{"compound": "In6AsSb5", "space_group": "P3m1", "method": "SevenNet-0 (machine-learned potential)", "C44 [GPa]": 11.70, "ν_VRH": 0.349, "Vickers hardness (empirical model) [GPa]": 1.923, "polycrystalline longitudinal sound velocity [km s⁻¹]": 3.200, "transverse elastic wave velocity in the polycrystal [km s⁻¹]": 1.540, "θD from elastic constants [K]": 157.0}
{"compound": "TiZrC2", "space_group": "P4/mmm", "system": "on the lattice of TiTaC2", "method": "SevenNet-0 (machine-learned potential)", "C44 [GPa]": 109.4, "ν_VRH": 0.258, "polycrystalline longitudinal sound velocity [km s⁻¹]": 9.278, "transverse elastic wave velocity in the polycrystal [km s⁻¹]": 5.298, "θD from elastic constants [K]": 793.9}
{"compound": "Cd₃Hg₃Se₂Te₄", "space_group": "P3m1, trigonal", "method": "PET-MAD-S 1.6 (machine-learned potential)", "C44 [GPa]": 11.15}
{"compound": "ordered Al₀.₅InGa₀.₅O₃", "space_group": "R3, rhombohedral", "method": "PET-MAD-S 1.6 (machine-learned potential)", "C44 [GPa]": 82.01}
{"compound": "Zr5AlSiC3", "space_group": "R3m", "method": "SevenNet-l3i5 (machine-learned potential)", "C44 [GPa]": 90.90, "ν_VRH": 0.261, "polycrystalline longitudinal sound velocity [km s⁻¹]": 6.729, "transverse elastic wave velocity in the polycrystal [km s⁻¹]": 3.826, "θD from elastic constants [K]": 500.4}
{"compound": "Cu₃PS₃", "space_group": "R3c, rhombohedral", "method": "PET-OMat-S (machine-learned potential)", "C44 [GPa]": 19.52, "ν_VRH": 0.302, "polycrystalline longitudinal sound velocity [km s⁻¹]": 4.156, "transverse elastic wave velocity in the polycrystal [km s⁻¹]": 2.212, "θD from elastic constants [K]": 282.3}
{"compound": "Al₂NP", "space_group": "R3m, rhombohedral", "method": "DFT (PBEsol)", "C44 [GPa]": 48.49, "ν_VRH": 0.294, "Vickers hardness (empirical model) [GPa]": 8.133, "polycrystalline longitudinal sound velocity [km s⁻¹]": 8.199, "transverse elastic wave velocity in the polycrystal [km s⁻¹]": 4.428, "θD from elastic constants [K]": 597.3}
{"compound": "rock-salt YBi", "space_group": "Fm-3m", "method": "DFT (PBE)", "C44 [GPa]": 19.73, "ν_VRH": 0.261, "polycrystalline longitudinal sound velocity [km s⁻¹]": 3.508, "transverse elastic wave velocity in the polycrystal [km s⁻¹]": 1.995, "θD from elastic constants [K]": 207.6}
{"compound": "ordered GaAs₀.₅Sb₀.₅", "space_group": "P3m1, trigonal", "method": "r2SCAN meta-GGA", "C44 [GPa]": 30.86, "ν_VRH": 0.239, "Vickers hardness (empirical model) [GPa]": 5.672, "polycrystalline longitudinal sound velocity [km s⁻¹]": 4.504, "transverse elastic wave velocity in the polycrystal [km s⁻¹]": 2.638, "θD from elastic constants [K]": 294.5}
{"compound": "rock-salt NbC", "space_group": "Fm-3m", "method": "DFT (PBE)", "C44 [GPa]": 165.7, "observed": "C44 = 150 GPa (rock salt, single crystal)"}
{"compound": "NbBPb₂", "space_group": "R3m, rhombohedral", "method": "PET-OMat-S (machine-learned potential)", "remark": "doubtful: it relaxed to a cell whose proportions differ from the given one's by over 8%", "C44 [GPa]": 0.33, "ν_VRH": 0.291}
{"compound": "Sr₂TiNbO₆", "space_group": "P4/mmm, tetragonal", "method": "MACE-MPA-0 (machine-learned potential)", "C44 [GPa]": 76.33, "ν_VRH": 0.278, "polycrystalline longitudinal sound velocity [km s⁻¹]": 7.461, "transverse elastic wave velocity in the polycrystal [km s⁻¹]": 4.138, "θD from elastic constants [K]": 583.8}
{"compound": "InGaAlSb₃", "space_group": "P3m1, trigonal", "method": "PET-MAD-S 1.6 (machine-learned potential)", "C44 [GPa]": 21.63, "ν_VRH": 0.276, "Vickers hardness (empirical model) [GPa]": 3.681, "polycrystalline longitudinal sound velocity [km s⁻¹]": 3.918, "transverse elastic wave velocity in the polycrystal [km s⁻¹]": 2.179, "θD from elastic constants [K]": 229.8}
{"compound": "half-Heusler MgCuSn", "method": "DFT (PBE)", "C44 [GPa]": 36.28, "ν_VRH": 0.269, "polycrystalline longitudinal sound velocity [km s⁻¹]": 4.420, "transverse elastic wave velocity in the polycrystal [km s⁻¹]": 2.486, "θD from elastic constants [K]": 301.8}
{"compound": "CsCl-type LaIn", "space_group": "Pm3̄m, cubic", "method": "DFT-LDA", "C44 [GPa]": 41.45, "ν_VRH": 0.337}
{"compound": "ordered GaP₀.₅As₀.₂₅Sb₀.₂₅", "space_group": "R3m, rhombohedral", "method": "GFN1-xTB (tight binding)", "C44 [GPa]": 18.17, "ν_VRH": 0.406, "Vickers hardness (empirical model) [GPa]": 1.861, "polycrystalline longitudinal sound velocity [km s⁻¹]": 4.130, "transverse elastic wave velocity in the polycrystal [km s⁻¹]": 1.640, "θD from elastic constants [K]": 190.9}
{"compound": "CuIr₃Ni₂", "space_group": "P3m1, trigonal", "method": "PET-OMat-S (machine-learned potential)", "C44 [GPa]": 74.36, "ν_VRH": 0.316, "polycrystalline longitudinal sound velocity [km s⁻¹]": 4.879, "transverse elastic wave velocity in the polycrystal [km s⁻¹]": 2.532, "θD from elastic constants [K]": 357.3}
{"compound": "Ga2PAs", "space_group": "P3m1", "system": "on the lattice of In2PAs", "method": "DFT (PBE)", "remark": "doubtful", "C44 [GPa]": 26.95, "ν_VRH": -0.023, "polycrystalline longitudinal sound velocity [km s⁻¹]": 3.932, "transverse elastic wave velocity in the polycrystal [km s⁻¹]": 2.812, "θD from elastic constants [K]": 298.4}
{"compound": "Nb₈Ni₂GaSi", "space_group": "P422, tetragonal", "method": "PET-OMat-S (machine-learned potential)", "C44 [GPa]": 88.70, "ν_VRH": 0.305, "polycrystalline longitudinal sound velocity [km s⁻¹]": 5.916, "transverse elastic wave velocity in the polycrystal [km s⁻¹]": 3.134, "θD from elastic constants [K]": 410.2}
{"compound": "ordered Mg₀.₂Zn₀.₈S₀.₈Se₀.₂", "space_group": "R3m, rhombohedral", "method": "MACE-MPA-0 (machine-learned potential)", "C44 [GPa]": 23.09}
{"compound": "AuCuSn₂", "space_group": "P3̄m1, trigonal", "method": "PET-OMAD-S (machine-learned potential)", "C44 [GPa]": 36.41}
{"compound": "ZnIn₂S₄", "space_group": "I4̄, tetragonal", "method": "SevenNet-l3i5 (machine-learned potential)", "C44 [GPa]": 22.98, "ν_VRH": 0.285, "polycrystalline longitudinal sound velocity [km s⁻¹]": 3.724, "transverse elastic wave velocity in the polycrystal [km s⁻¹]": 2.043, "θD from elastic constants [K]": 231.8}
{"compound": "SnSi₅", "space_group": "P3m1, trigonal", "system": "on the lattice of GeSi5", "method": "DFT (PBE)", "C44 [GPa]": 44.88}
{"compound": "SeMoO₆", "space_group": "P4/mmm, tetragonal", "method": "PET-MAD-S 1.6 (machine-learned potential)", "C44 [GPa]": 86.89}
{"compound": "ordered Mg₀.₄Cd₀.₂Zn₀.₄O", "space_group": "R3m, rhombohedral", "system": "R3m order with 30% unlike pairs", "method": "SevenNet-l3i5 (machine-learned potential)", "C44 [GPa]": 26.75, "maximum phonon frequency at Γ (simulation cell) [cm-1]": 588.2, "configurational energy relative to the ordered R3m structure containing 40% unlike pairs [meV per atom]": -0.783}
{"compound": "Bi₂OS₂", "space_group": "P4/nmm, tetragonal", "method": "PET-OMat-S+D3(BJ) (machine-learned potential)", "C44 [GPa]": 14.59}
{"compound": "ordered ZnS₀.₈Se₀.₂", "space_group": "R3m, rhombohedral", "method": "Stillinger-Weber (force field)", "C44 [GPa]": 25.33}
{"compound": "AuAlN₂", "space_group": "R3m, rhombohedral", "method": "PET-MAD-S 1.6 (machine-learned potential)", "C44 [GPa]": 31.39, "ν_VRH": 0.370, "polycrystalline longitudinal sound velocity [km s⁻¹]": 5.137, "transverse elastic wave velocity in the polycrystal [km s⁻¹]": 2.332, "θD from elastic constants [K]": 337.6}
{"compound": "MgSiO₃", "space_group": "R32, rhombohedral", "method": "MACE-MPA-0+D3(BJ) (machine-learned potential)", "C44 [GPa]": 126.8}
{"compound": "HgZnS2", "space_group": "P63mc", "method": "Stillinger-Weber (force field)", "C44 [GPa]": 22.87, "ν_VRH": 0.354, "polycrystalline longitudinal sound velocity [km s⁻¹]": 4.497, "transverse elastic wave velocity in the polycrystal [km s⁻¹]": 2.139, "θD from elastic constants [K]": 254.4}
{"compound": "ordered Sc₀.₄In₀.₂Al₀.₄N", "space_group": "R3̄m, rhombohedral", "method": "PET-OMat-S+D3(BJ) (machine-learned potential)", "C44 [GPa]": 136.9, "ν_VRH": 0.217, "polycrystalline longitudinal sound velocity [km s⁻¹]": 8.749, "transverse elastic wave velocity in the polycrystal [km s⁻¹]": 5.257, "θD from elastic constants [K]": 795.6}
{"compound": "ordered Sn₀.₇₅Si₀.₂₅", "space_group": "P4̄m2, tetragonal", "method": "r2SCAN meta-GGA", "C44 [GPa]": 38.87, "ν_VRH": 0.246, "Vickers hardness (empirical model) [GPa]": 4.758, "polycrystalline longitudinal sound velocity [km s⁻¹]": 4.269, "transverse elastic wave velocity in the polycrystal [km s⁻¹]": 2.477, "θD from elastic constants [K]": 260.4}